DFT results

Compound  Space group  System  Method  Work function Φ [eV]
tetragonal NiPt$_5$ intermetallic  P4/mmm  (100) surface, top layer NiPt$_2$, then 3 Pt  r2SCAN  4.92
Ti2OF5  I4/mmm  (110) surface, ending in half a plane of F over Ti2OF3  r2SCAN  5.26
Sc5SiO5  C2/m  (20-1) surface, ending in Sc2O3 over Sc  r2SCAN  2.08
A15 Mo$_3$Ga  -  (110) surface, top layer Mo, then Mo and Mo  r2SCAN  3.86
TiGe2  P6222  (0001) surface, ending in TiGe2 over TiGe2  r2SCAN  4.09
Ba7SnBi2O2  I4/mmm  (101) surface, ending in BaO over Ba  r²SCAN+rVV10  1.98
cubic Ni$_3$CdN (nickel cadmium nitride)  Pm-3m  (110) surface, top layer NiCdN, then 2 Ni  r2SCAN  4.14
orthorhombic Nb1 P1 S1  Immm  (001) surface, top layer S, then Nb  r2SCAN  6.09
hexagonal MgGa$_2$ intermetallic  P6$_3$/mmc  (10-12) surface, top layer Ga, then Ga and 2 Mg  r2SCAN  3.97
tetragonal Mn$_7$Pd$_9$ intermetallic  I4/mmm  (101) surface, top layer 2 Pd, then 2 Mn  r2SCAN  4.16
GdCoC  P42/mmc  (001) surface, ending in half a plane of Gd over CoC  r2SCAN  2.64
MoFe$_2$ Laves phase  P6$_3$/mmc  (10-11) surface, top layer half a layer of Fe, then 2 Fe  r2SCAN  4.25
orthorhombic Sr$_3$Ga$_4$ intermetallic  Immm  (013) surface, top layer half a layer of Sr, then Ga  r2SCAN  3.12
monoclinic Pu$_3$Si$_2$ (plutonium silicide)  P2$_1$/c  (100) surface, top layer Si, then Pu  r2SCAN  3.30
monoclinic C1 N2 O3 Ti6  C2/m  (001) surface, top layer Ti, then O, Ti and C  r2SCAN  3.62
tetragonal Cr$_3$PtN (chromium platinum nitride)  P-4m2  (101) surface, top layer 2 Cr, then CrPtN  r2SCAN  4.07
monoclinic ordered AgTe$_{1.5}$S$_{0.5}$  Cc  (001) surface, top layer Ag, then AgTe  r²SCAN+rVV10  4.93
ScCrPd6  P4/mmm  (100) surface, ending in ScCrPd2 over 4 Pd  r2SCAN  4.27
rhombohedral Cr3 O24 S6 Zn1  R3  (01-12) surface, top layer O, then half a layer of O and O  r2SCAN  8.05
orthorhombic Y$_4$Pd$_3$Ge (yttrium palladium germanide)  Pmm2  (011) surface, top layer Y, then Pd, Pd, Y, Y and Ge  r2SCAN  3.59
rhombohedral Y$_2$Rh$_3$Pt intermetallic  R-3m  (01-12) surface, top layer half a layer of Y, then RhPt  r2SCAN  3.75
monoclinic Sc$_2$Cu$_2$Zn$_3$ intermetallic  C2/m  (20-1) surface, top layer Sc, then Sc  r2SCAN  3.08
YIrIn5  P4/mmm  (100) surface, ending in half a plane of In over YIrIn2  r2SCAN  4.24
tetragonal B2 Ce3 N3 Ni2  I4/mmm  (101) surface, top layer Ce, then Ni  r2SCAN  3.01